DFT results

compound	symmetry	system	functional	remark	result
Y₃Au₅ intermetallic	P-62m, #189	(10-10) facet, film 12.6 angstroms in thickness	r2SCAN meta-GGA	-	specific surface energy 1.28 J/m²
NbW3S5Te3	P3m1	As substituting for S (site 3 of 5), 1 in 15	DFT-LDA	doubtful	electronic density of states near the Fermi level (within about 0.4 eV) 0.408 states/eV per atom